First-principles data

compound, symmetry, system, functional, remark, formation energy [eV]
Sn3Ge4Si5, No. 8, "neutral V_Sn defect (next to 2 Ge and 2 Si), 24-atom supercell, elemental reference states", HSE06, doubtful: it includes the strain energy of another functional's geometry, 2.00
ordered In0.75Ga0.25Te0.25Se0.75, No. 31, "neutral Se_Ga defect, 32-atom supercell, elemental reference states", r²SCAN+D3(BJ)-ATM, doubtful: it includes the strain energy of another functional's geometry, 2.00
Cu3Au-type ScIr3, -, "neutral Sc_Ir defect, in the scandium-rich limit, using a cell of 32 atoms", PET-MAD-S 1.6 (machine-learned potential), -, -1.42
VFe14Ir, No. 65, "neutral vanadium-on-Fe antisite (site 2 of 6), 32-atom supercell, elemental reference states", r²SCAN, doubtful, -0.41
In5GaP5As, No. 25, "neutral V_P defect (site 3 of 5), 24-atom supercell, elemental reference states", r²SCAN, doubtful, 2.65
ordered InP0.5As0.5, No. 156, "neutral V_In defect, 36-atom supercell, elemental reference states", HSE06, doubtful: it includes the strain energy of another functional's geometry, 1.56
Pt2Ni3Al5, No. 123, "neutral V_Ni defect (14-fold site), 40-atom supercell, elemental reference states", r²SCAN+rVV10, doubtful: it includes the strain energy of another functional's geometry, 1.16
ordered AlP0.25As0.375Sb0.375, No. 8, "neutral V_As defect (site 2 of 3), 32-atom supercell, elemental reference states", r²SCAN, -, 4.29
ordered InSbSe0.5Te2.5, No. 8, "neutral V_Te defect (site 3 of 5), 30-atom supercell, elemental reference states", HSE06+D3(BJ), doubtful: it includes the strain energy of another functional's geometry, 1.80
AgCuIn4, No. 69, "neutral V_Cu defect, 24-atom supercell, elemental reference states", HSE06, doubtful: it includes the strain energy of another functional's geometry, 0.48
H6CoN2Cl2, No. 74, "neutral N_Cl defect, 44-atom supercell, elemental reference states", MS-PBEl, doubtful: it includes the strain energy of another functional's geometry, 3.76
Ca6ZnGa, No. 139, "neutral Ga_Zn defect, 32-atom supercell, elemental reference states", PBEsol, doubtful: it relaxed to a cell whose proportions differ from the given one's by over 8%, -0.44
Sc4AsS3, I4/mmm, "neutral S vacancy (site 1 of 2), 32-atom cell, from the pure elements", PET-MAD-S 1.6 (machine-learned potential), -, 4.44
Au7AgSn2Sb2, C2/m, "neutral Sb vacancy, 24-atom cell, from the pure elements", PBEsol, doubtful, 0.90
PdAuAg6, No. 187, "neutral Ag_i defect, 24-atom supercell, elemental reference states", r²SCAN+SOC, doubtful: it includes the strain energy of another functional's geometry, 2.74
Sr2H3B5O11, No. 5, "neutral V_H defect (2-fold site), 42-atom supercell, elemental reference states", MACE-MPA-0 (machine-learned potential), -, 2.71
ordered Cs0.25Rb0.25K0.5Cl, No. 10, "neutral V_Cs defect, 32-atom supercell, elemental reference states", r²SCAN, -, 5.67
FeCoNi4S8, I-4m2, "neutral S-on-Ni antisite, 28-atom cell, from the pure elements", HSE06, doubtful: it includes the strain energy of another functional's geometry, 3.53
Ca2Ir4Ga3Sn, No. 115, "neutral V_Ga defect (5-fold site), 30-atom supercell, elemental reference states", r²SCAN, -, 3.26
Pt12GaSn3, No. 123, "neutral V_Sn defect (site 2 of 2), 32-atom supercell, elemental reference states", PBEsol, -, 2.97
Y2ZrPd9, No. 123, "neutral V_Pd defect (site 2 of 4), 24-atom supercell, elemental reference states", PBEsol, -, 1.64
Au5Ag4, No. 139, "neutral Ag_i defect, in the gold-rich limit, using a cell of 27 atoms", PET-MAD-S 1.6 (machine-learned potential), -, 4.59
NaFeAlH6, No. 149, "neutral Al_Fe defect, 72-atom supercell, elemental reference states", HSE06, doubtful: it includes the strain energy of another functional's geometry, 1.76
TaWMo2Se8, No. 8, "neutral V_Se defect (site 8 of 8), 24-atom supercell, elemental reference states", OFR2, doubtful: it includes the strain energy of another functional's geometry, 2.83
La2Pt8P, No. 8, "neutral V_Pt defect (site 5 of 5), 33-atom supercell, elemental reference states", SCAN+rVV10, doubtful: it includes the strain energy of another functional's geometry, 2.39
K6MnTe4, No. 186, "neutral V_Te defect (8-fold site), 44-atom supercell, elemental reference states", PBEsol, -, 3.54
Zr4N3, I4/mmm, "neutral O interstitial, 35-atom cell, N-rich", PBEsol, -, -5.18
MgZn5S5Se, No. 156, "neutral V_Zn defect (site 5 of 5), 36-atom supercell, elemental reference states", BEEF-vdW, doubtful: it includes the strain energy of another functional's geometry, 4.10
ordered Hg0.4Zn0.6S0.6Se0.4, No. 160, "neutral Zn_i defect, 40-atom supercell, elemental reference states", r²SCAN+D3(BJ), -, 2.29
Ba2Rh, No. 164, "neutral V_Ba defect (site 1 of 3), in the barium-rich limit, using a cell of 36 atoms", PBEsol, -, 2.80
LaAuO3, No. 11, "neutral V_O defect (4-fold site), 30-atom supercell, elemental reference states", r²SCAN, -, 2.61
Nb3Ni5Sb5, No. 5, "neutral Ni_Sb defect (site 2 of 3), 26-atom supercell, elemental reference states", HSE06, doubtful: it includes the strain energy of another functional's geometry, 4.24